crystal & space group & theory & remark & energy relative to the composition-weighted average of Pb$_2$CdS$_3$ and Pb$_2$CdSe$_3$ in their Immm forms [meV/atom] \\
\hline
Cd$_2$Pb$_4$Se$_5$S & C2/m & SevenNet-0 (machine-learned potential) & doubtful: the cell and its end members may not have kept one structure & 1.809 \\